Task: estimate the r2SCAN+U result for Mg7NiO8 [P4/mmm].
Answer: isochoric specific heat at 298 K 0.830 J/(g K)

Q: What does r2SCAN meta-GGA give for BaSn(PO4)2 [P-3]?
A: The isochoric specific heat at 298 K is 0.448 J/(g K).

Task: estimate the r2SCAN+rVV10 result for BaSr3Bi2O [I4mm].
Answer: isochoric specific heat at 298 K 0.202 J/(g K)

Task: estimate the r2SCAN meta-GGA result for Al₃B₄GdO₁₂ [R32, #155].
Answer: isochoric specific heat at 298 K 0.615 J/(g K)